At the r²SCAN+rVV10//rev-vdW-DF2 level, the reaction Rh(cod)(Cp)* + O* → Rh(cyclo[CCHCHCHCH])(cod)* + OH* on Rh(111) precovered with 7.6 O per nm² (1.57 nm² cell, cod: 1,5-cyclooctadiene) (remark: the same calculation in rev-vdW-DF2 missed its lab check on clean surfaces' barriers; the layer rearranges into a higher form than its reference, and a lower one may exist; the layer has a lower arrangement that the search missed; the search may have missed a lower arrangement of the layer; the slab's lower magnetic state isn't used) shows a transition-state energy relative to the separately adsorbed reactants of 0.71 eV.
According to RPBE//rev-vdW-DF2, the reaction Ir(CH2CHCH2)(CO)3* + O* → Ir(CH2CHCH)(CO)3* + OH* on Ir(211) precovered with 7.7 O per nm² (1.82 nm² cell) (remark: an adsorbed state may be short-lived; it may split as it lands; only an estimate, as no saddle converged) has a transition-state energy relative to the separately adsorbed reactants of 1.30 eV.
According to RPBE//rev-vdW-DF2, the reaction of adsorbed MoBr4 with adsorbed H to form adsorbed MoBr3 and adsorbed HBr on the Si-terminated (110) facet of Mo5Si3 (remark: the path's real top is probably higher; only an estimate, as no saddle converged) has a transition-state energy relative to the separately adsorbed reactants of 2.31 eV.
According to rev-vdW-DF2, the reaction H2* + F* → HF* + H* on Ru(0001) precovered with 11.8 F per nm² (1.02 nm² cell) (remark: this method missed its lab check on clean surfaces' barriers) has a transition-state energy relative to the separately adsorbed reactants of 0.63 eV.